First-principles data

| compound | space group | system | theory | remark | result |
|---|---|---|---|---|---|
| Y₃Au₂Zn₃ | Cmcm, orthorhombic | (1 1 0) slab, film 8.1 angstroms in thickness | HSE12 | doubtful: it includes the strain energy of another functional's geometry | specific surface energy 1.3 J/m² |
| Ta₃Al | Cmcm, orthorhombic | - | r²SCAN+SOC | - | N(E) within ~0.2 eV of EF 0.468 states/eV per atom |
| Pb₃Sn₃Se₂Te₄ | P1̄, triclinic | - | GGA-PBEsol | - | a 4.414 Å; b-axis lattice constant 8.857 Å; lattice parameter c 9.910 Å |
| MgNi₂Cu₃ | C2/m, monoclinic | Zn_Cu, substituted fraction x = 1/18 | GGA-PBEsol | - | energy of substitution -0.2 eV |
| LiNaPb₂BrCl₅ | P1, triclinic | - | HSE | - | ΔHf -1.5 eV per atom |
| CdHg₃ZnTe₅ | Imm2, orthorhombic | - | HLE16 | - | electron effective mass 0.05 m0 |
| Hf₃Ti₂N₅ | I4/mmm, tetragonal | neutral Hᵢ, 50-atom cell, chemical potentials of the pure elements | HSE | doubtful: it includes the strain energy of another functional's geometry | formation energy 1.8 eV |
| Fe₆PtPdNi₄ | P4mm, tetragonal | - | r²SCAN | - | N(E) within ~0.4 eV of EF 0.631 states/eV per atom; spin polarization ratio near the Fermi energy -54.98 %; largest on-site spin moment 2.999 Bohr magnetons |
| Ca₅Sn₂Sb | Fmmm, orthorhombic | Pb_Sn, substituted fraction x = 1/8 | r²SCAN+SOC | doubtful: it includes the strain energy of another functional's geometry | energy of substitution 0.2 eV |
| Co₂PtNi₄ | Imm2, orthorhombic | (1 0 0) slab, film 3.8 angstroms in thickness | GGA-PBEsol | - | N(E) within ~0.2 eV of EF 1.432 states/eV per atom; spin polarization ratio near the Fermi energy -75.11 %; largest on-site spin moment 1.979 Bohr magnetons |
| SrMgGe | Pnma | (001) surface, 16.9 Å film | HISS | - | electron affinity χ 2.0 eV |
| Ta₁₀Ga₆N | P3̄1m, trigonal | - | LDA | doubtful: the average over energy may be far from the value at the Fermi level itself, and can even change the other way | N(E) within ~0.4 eV of EF 0.407 states/eV per atom |
| gamma′-TiCo₃ | - | Pb_Ti, substituted fraction x = 1/8 | GGA-PBEsol | doubtful | net μ_spin per cell 21.03 Bohr magnetons |
| Pd₄Ni₂Ge₂Si | Amm2, orthorhombic | (0 1 0) slab, film 16.3 angstroms in thickness | N12 | doubtful: it includes the strain energy of another functional's geometry | specific surface energy 1.8 J/m² |
| La₄AgZn₂Al | R3̄m, rhombohedral | Sn_Al, substituted fraction x = 1/4 | PET-OMat-S (machine-learned potential) | - | energy of substitution -0.8 eV |
| BiSb₅SeTe₈ | P1, triclinic | - | rVV10 | - | calculated energy separation between the highest filled and lowest empty states 0.095 eV |
| Sc₄Ni₂ZnGa | R3̄m, rhombohedral | - | PET-OMat-S (machine-learned potential) | - | lowest optical phonon frequency at Γ (imaginary shown as negative) 55.89 cm^-1 |
| Zr₂PdAl₃ | P6₃/mmc, hexagonal | - | r²SCAN | - | N(E) within ~0.4 eV of EF 0.812 states/eV per atom |
| LaYMn₄Si₄ | P4/mmm, tetragonal | Re_Mn, substituted fraction x = 1/12 | MACE-MPA-0 (machine-learned potential) | - | energy of substitution 0.4 eV |
| WRhPt | I4mm, tetragonal | - | MS-PBEl | - | N(E) within ~0.2 eV of EF 0.706 states/eV per atom; mean carrier speed at the Fermi energy 5.284 10⁵ m/s |
| InAl4As2Sb3 | Cm | - | SevenNet-0+D3(BJ) (machine-learned potential) | without LO-TO splitting | highest-frequency Γ mode without LO–TO splitting 320 cm^-1 |
| Cs₂PdH₄ | P4₂/mnm, tetragonal | neutral V_Pd, supercell size: 28 atoms | HSE | - | calculated max. energy gap near EF 3.095 eV; calculated energy separation between the highest filled and lowest empty states 3.095 eV |
| Pt₃Cu₂ | P3̄m1, trigonal | - | GGA-PBEsol | - | N(E) within ~0.2 eV of EF 0.808 states/eV per atom; Voigt–Reuss–Hill shear modulus 78.54 GPa; Hill-averaged Young's modulus 212.5 GPa; elastic stiffness constant C11 411.8 GPa; elastic stiffness constant C12 181.9 GPa; elastic stiffness constant C13 155.8 GPa |
| CsYMnBr₆ | P312, trigonal | (112̄0) slab, film 3.5 angstroms in thickness | MACE-MPA-0 (machine-learned potential) | - | specific surface energy 0.1 J/m² |
| AuInTe2 | Pccm | sheet, 1 layer | PBEsol+D4 | - | electron affinity χ 3.9 eV |
| inverse Heusler Fe₂CoGe | - | Sc_Fe (next to 4 Fe and 4 Ge), substituted fraction x = 1/16 | PBEsol+DMFT | - | maximum long-time d-shell magnetic moment in the paramagnetic phase 2.449 Bohr magnetons; largest equal-time local magnetic moment of any d shell 2.675 Bohr magnetons |
| YPdNiIn | - | (110)-oriented film, approximately 9 Å thick | HISS+SOC | - | electron work function 3.4 eV |
| Cu3ZnAl2 | Imma | (001) surface, 6.3 Å film | vdW-DF2 | doubtful: it includes the strain energy of another functional's geometry | specific surface energy 0.4 J/m² |
| Zr5Cu3 | P4/mmm | neutral Zr vacancy (site 1 of 3), 32-atom cell, Zr-rich | LDA | doubtful: it includes the strain energy of another functional's geometry | formation energy 2.8 eV |
| TaMo₄Se₁₀ | P1, triclinic | freestanding sheet, 1L | rVV10 | - | electron work function 5.5 eV |
| Pb₄SeTe₃ | Pmmm, orthorhombic | Na_Pb (site 3 of 3), substituted fraction x = 1/16 | r²SCAN | - | a 4.536 Å; b-axis lattice constant 6.433 Å; lattice parameter c 9.080 Å; average distance from the impurity site to the 6 nearest atoms 3.204 Å; volumetric strain based on volume per atom -1.353 % |
| tungsten hemiboride | I4/mcm, tetragonal | (1 0 1) slab, film 3.6 angstroms in thickness | GGA-PBEsol | - | electron work function 4.1 eV |